First-principles data

a 2-atom W cluster on monolayer 1T-PtSe2, lowest form found, unreacted with the surface by r2SCAN+rVV10 (remark: this method missed its lab check; includes a reaction with the surface; rests on an intact structure that is metastable against reacting with the surface; the flat form isn't level) -> binding energy per atom against isolated adatoms (positive if bound) -3.15 eV, energy to detach one atom as an isolated adatom -6.30 eV
Rh 2-mer on Si(111) with a complete CH3 termination of one CH3 on every top Si atom, best structure from the search, no reaction with the substrate by HSE06+D3(BJ)//r2SCAN+rVV10 (remark: the same calculation in r2SCAN+rVV10 missed its lab check; may include a change of the surface itself; an atom lies within the surface; includes the cost of raising sunken adatoms to the surface; rests on an intact structure that is metastable against reacting with the surface; the program warned about an electronic state) -> binding energy per atom against isolated adatoms (positive if bound) -2.41 eV, energy to detach one atom as an isolated adatom -4.81 eV
6-atom Cu nucleus on low-cristobalite SiO2(101) covered with 4.9 NH2 per nm², best structure from the search, no reaction with the substrate by rev-vdW-DF2 (remark: the same calculation in r2SCAN+rVV10 missed its lab check; may include a change of the surface itself; the surface is metastable, as it has a lower form) -> binding energy per atom against isolated adatoms (positive if bound) 1.41 eV, energy to detach one atom as an isolated adatom 2.01 eV, energy per atom relative to the bulk metal 1.41 eV, binding energy per atom against free atoms (positive if bound) 2.19 eV, energy to split into adsorbed clusters of 4 and 2 atoms 1.36 eV, energy to split into adsorbed clusters of 3 and 3 atoms 1.98 eV
Ru_3/α-MoO3(010) (clean surface), best structure from the search, no reaction with the substrate by r2SCAN+rVV10 (remark: this method missed its lab check) -> binding energy per atom against isolated adatoms (positive if bound) 0.67 eV, energy per atom relative to the bulk metal 2.21 eV, binding energy per atom against free atoms (positive if bound) 4.46 eV
Ru_2 on TiN(111) whose next N layer is fully replaced by F, energetically lowest form found, including reactive binding to the surface by RPBE (remark: the same calculation in r2SCAN+rVV10 missed its lab check; it reacts with the surface, and a lower structure may well be missing; an idealized termination) -> binding energy per atom against isolated adatoms (positive if bound) 1.15 eV, energy per atom relative to the bulk metal 2.90 eV, binding energy per atom against free atoms (positive if bound) 3.07 eV
Rh_2/α-Al2O3(0001) (clean surface), best structure from the search, no reaction with the substrate by r2SCAN+rVV10 (remark: this method missed its lab check; the flat form isn't level) -> binding energy per atom against isolated adatoms (positive if bound) 0.70 eV, energy to detach one atom as an isolated adatom 1.39 eV, energy per atom relative to the bulk metal 2.98 eV, binding energy per atom against free atoms (positive if bound) 2.80 eV
a 5-atom Ta cluster on bare θ-TaN(0001), ending in Ta, lowest form found, unreacted with the surface by GGA-PBEsol (remark: the same calculation in r2SCAN+rVV10 missed its lab check) -> binding energy per atom against isolated adatoms (positive if bound) 0.90 eV, energy to detach one atom as an isolated adatom 1.16 eV, energy per atom relative to the bulk metal 0.69 eV, binding energy per atom against free atoms (positive if bound) 8.24 eV, energy to split into adsorbed clusters of 3 and 2 atoms 1.10 eV
a 2-atom Ag cluster on bare GaN(10-10), lowest form found, unreacted with the surface by GGA-PBEsol (remark: the same calculation in r2SCAN+rVV10 missed its lab check) -> binding energy per atom against isolated adatoms (positive if bound) 0.59 eV, energy to detach one atom as an isolated adatom 1.18 eV, energy per atom relative to the bulk metal 0.95 eV, binding energy per atom against free atoms (positive if bound) 2.14 eV
Ag_4/m-HfO2(-111) (clean surface), best structure from the search, no reaction with the substrate by rev-vdW-DF2 (remark: the same calculation in r2SCAN+rVV10 missed its lab check) -> binding energy per atom against isolated adatoms (positive if bound) 1.01 eV, energy to detach one atom as an isolated adatom 1.60 eV, energy per atom relative to the bulk metal 1.06 eV, binding energy per atom against free atoms (positive if bound) 1.70 eV, energy to split into adsorbed clusters of 2 and 2 atoms 0.47 eV
a 2-atom Sn cluster on Ru(0001), with a quarter layer of O in hcp hollows (2×2), lowest form found, unreacted with the surface by GGA-PBEsol (remark: the same calculation in r2SCAN+rVV10 missed its lab check) -> binding energy per atom against isolated adatoms (positive if bound) -0.01 eV, energy to detach one atom as an isolated adatom -0.03 eV
Al_5 on 2D hexagonal BN (monolayer), best structure from the search, no reaction with the substrate by GGA-PBEsol (remark: the same calculation in r2SCAN+rVV10 missed its lab check) -> binding energy per atom against isolated adatoms (positive if bound) 1.66 eV, energy to detach one atom as an isolated adatom 2.39 eV, energy per atom relative to the bulk metal 1.79 eV, binding energy per atom against free atoms (positive if bound) 2.02 eV, energy to split into adsorbed clusters of 3 and 2 atoms 3.13 eV
adsorbed rhodium cluster of 3 atoms on single-layer WS2, best structure from the search, no reaction with the substrate by r2SCAN+rVV10 (remark: this method missed its lab check) -> binding energy per atom against isolated adatoms (positive if bound) 0.55 eV, energy to detach one atom as an isolated adatom 0.96 eV, energy per atom relative to the bulk metal 2.57 eV, binding energy per atom against free atoms (positive if bound) 3.22 eV